Calculations on a surface Ti atom (bonded to 4 O, and to O of the adsorbate; 1.5 Å below the adsorbate-free surface's top heavy atom) beside reacted MeCHO (turned into C2H5O2 (with OH from the slab, on Ti)) on hydroxylated anatase TiO₂(001) surface (4.7 terminal OH/nm²) (adsorbed at an areal density of 0.78/nm²) with HSE06 ΔSCF on r2SCAN+rVV10 geometries (remark: the real surface's full reconstruction is left out; other products may be lower; less sure for a transition metal in a compound) yield a core-level Ti 2p3/2 binding-energy shift (relative to the substrate's own line) of -0.50 eV.
With r2SCAN ΔSCF on r2SCAN+rVV10 geometries, we obtain for a surface Ti atom (bonded to 5 N, and to Cl of the adsorbate; level with the adsorbate-free surface's top heavy atom; one of 4 alike) beside intact adsorbed GeCl4 on pristine TiN (100) facet (adsorbed at an areal density of 0.86/nm²) (remark: its lab check passed, but had no case like this; partly dissociated, with a bond stretched by over 18%) a core-level Ti 2p3/2 binding-energy shift (relative to the substrate's own line) of 0.28 eV, an initial-state part of the Ti 2p3/2 shift (relative to the substrate's own line) of 0.38 eV and a final-state (screening) part of the Ti 2p3/2 shift (relative to the substrate's own line) of -0.10 eV.